DFT results

| formula | space group | case | theory | result |
|---|---|---|---|---|
| Cr₀.₀₆₂Mo₀.₉₃₈Te₂ | P6₃/mmc, No. 194 | random alloy | r²SCAN+rVV10 | mean sizes of spin moments in atomic spheres (Mo) 0.11 μB; mean sizes of spin moments in atomic spheres (Cr) 2.41 μB |
| Y₂Mo₀.₅Ti₁.₅O₇ | Fd3̄m, No. 227 | random alloy | r²SCAN+U | mean sizes of spin moments in atomic spheres (Mo) 1.10 μB |
| Y₀.₆₂₅Gd₀.₃₇₅TaO₄ | C2/c, No. 15 | random alloy | DFT (r2SCAN) | mean sizes of spin moments in atomic spheres (Gd) 6.87 μB |
| YFe₀.₇₅Ti₀.₂₅O₃ | Pnma, No. 62 | random alloy | r²SCAN+U | mean sizes of spin moments in atomic spheres (Fe) 3.73 μB |
| Cr0.25Ti0.75N | Fm-3m | random alloy | DFT (r2SCAN) | mean sizes of spin moments in atomic spheres (Cr) 2.24 μB; mean sizes of spin moments in atomic spheres (Ti) 0.07 μB |
| Cr₀.₂₅V₀.₇₅B₂ | P6/mmm, No. 191 | random alloy | DFT (r2SCAN) | mean sizes of spin moments in atomic spheres (Cr) 1.93 μB; mean sizes of spin moments in atomic spheres (V) 0.13 μB |
| GdFe₀.₇₅Ti₀.₂₅O₃ | Pnma, No. 62 | random alloy | r²SCAN+U | mean sizes of spin moments in atomic spheres (Gd) 6.85 μB; mean sizes of spin moments in atomic spheres (Fe) 3.73 μB |
| Pt₃In₀.₅Mn₀.₅ | Pm3̄m, No. 221 | random alloy | DFT (r2SCAN) | mean sizes of spin moments in atomic spheres (Pt) 0.11 μB; mean sizes of spin moments in atomic spheres (Mn) 4.09 μB |